Calculated properties

Compound; Symmetry; Functional; Remark; Formation energy referenced to the I-42d phases of Be2SeTe and Cu2SeTe [meV/atom]
BeCu3Se2Te2; #5; HSE; doubtful: it includes the strain energy of another functional's geometry; 12.74